tetragonal Pa2GeAs3 (space group P-4m2) | r2SCAN | electrons per atom (filled shells, Pa 6d): 3.0 | electrons per atom (filled shells, Pa 5f): 1.7 | band centre from the Fermi level (filled shells, Pa 5f): -1.45 eV | electrons per atom (filled shells, Ge 4s): 1.4 | band centre from the Fermi level (filled shells, Ge 4s): -7.99 eV | electrons per atom (filled shells, Ge 4p): 2.4
C12H20O5 (space group C2) | r²SCAN+rVV10 | electrons per atom (filled shells, C 2p): 2.8 | band centre from the valence band top (filled shells, C 2p): -4.70 eV | electrons per atom (filled shells, H 1s): 0.7 | band centre from the valence band top (filled shells, H 1s): -4.96 eV | electrons per atom (filled shells, O 2p): 4.6 | band centre from the valence band top (filled shells, O 2p): -3.78 eV
hexagonal Ca3V2O3S4 (space group P63) | r2SCAN | electrons per atom (filled shells, V 3d): 3.3 | band centre from the valence band top (filled shells, V 3d): -3.69 eV | electrons per atom (filled shells, O 2p): 4.9 | band centre from the valence band top (filled shells, O 2p): -4.93 eV | electrons per atom (filled shells, S 3p): 5.0 | band centre from the valence band top (filled shells, S 3p): -3.02 eV
monoclinic Cs2TeO2F4 (space group C2/m) | r2SCAN | electrons per atom (filled shells, Cs 5p): 6.0 | band centre from the valence band top (filled shells, Cs 5p): -5.74 eV | electrons per atom (filled shells, Te 5s): 0.7 | band centre from the valence band top (filled shells, Te 5s): -9.10 eV | electrons per atom (filled shells, Te 5p): 1.2 | band centre from the valence band top (filled shells, Te 5p): -5.32 eV
triclinic C30H32N6O2 (space group P-1) | r²SCAN+rVV10 | electrons per atom (filled shells, N 2p): 3.1 | band centre from the valence band top (filled shells, N 2p): -4.69 eV
monoclinic La4RhSe2S (space group P2/m) | r²SCAN+rVV10 | electrons per atom (filled shells, Se 4p): 4.5 | band centre from the Fermi level (filled shells, Se 4p): -4.06 eV | electrons per atom (filled shells, S 3p): 4.5 | band centre from the Fermi level (filled shells, S 3p): -4.43 eV
tetragonal Ca2Rh3PdGe4 (space group P-4m2) | r2SCAN | electrons per atom (filled shells, Ge 4p): 2.9 | band centre from the Fermi level (filled shells, Ge 4p): -3.56 eV
orthorhombic Ca2Ge2Bi (space group Cmmm) | r²SCAN+rVV10 | electrons per atom (filled shells, Ge 4s): 1.5 | band centre from the Fermi level (filled shells, Ge 4s): -8.81 eV | electrons per atom (filled shells, Ge 4p): 3.3 | band centre from the Fermi level (filled shells, Ge 4p): -3.07 eV | electrons per atom (filled shells, Bi 6s): 1.9 | band centre from the Fermi level (filled shells, Bi 6s): -10.96 eV